Calculated properties

RbScS2, (11-20) film, about 10 Å thick, with Cs for the outermost Rb by HISS → CBM depth below vacuum 1.7 eV
Ag₂NaAsO₄ (I4̄2m), (100) facet, 7.4 Å thick layer by HISS (remark: doubtful: it includes the strain energy of another functional's geometry) → γ_surf 0.7 J/m²
Sc₄SiSe₃ (I4/mmm) by WC → near-Fermi-level density of states (DOS, window half-width ≈ 0.4 eV) 0.408 states/eV per atom
Ca₅Sr₃ (R3̄m) by r2SCAN+D3(BJ) → near-Fermi-level density of states (DOS, window half-width ≈ 0.4 eV) 1.089 states/eV per atom
Tl₃La₅ (C2/c), neutral thallium self-interstitial, 32-atom simulation cell, Tl-rich chemical potentials by TM (remark: doubtful: it includes the strain energy of another functional's geometry) → defect formation enthalpy ΔHf 1.1 eV
PtFe₄Mo (F4̄3m) by r²SCAN (remark: doubtful) → near-Fermi-level density of states (DOS, window half-width ≈ 0.4 eV) 0.666 states/eV per atom, degree of spin polarisation around EF -26.54 %, maximum spin magnetic moment on a single atom 2.608 μ_B
SbS₂ (C2/m), two-dimensional structure, 1L by optB88-vdW → CBM depth below vacuum 3.7 eV
1T-TaS₂, chromium-for-tantalum substitution, 1 in every 9 substituted by GGA-PBEsol (remark: doubtful: it includes the strain energy of another functional's geometry) → energy of substitution 1.2 eV
WMnBaO₆ (P312), neutral barium self-interstitial, 27-atom cell, μi = μi(pure element) by GGA-PBEsol → defect formation enthalpy ΔHf -1.3 eV
Sc4RhGa3 (P4/mmm), (110) surface, 4.7 Å film by r2SCAN+SOC (remark: doubtful: it includes the strain energy of another functional's geometry) → γ_surf 1.4 J/m²
Zn₆Cu₄PdNi (I4/mmm) by GGA-PBEsol → formation enthalpy -0.2 eV/atom
Al₃AsP₂ (Cc) by MACE-MPA-0 (machine-learned potential) → formation enthalpy -0.6 eV/atom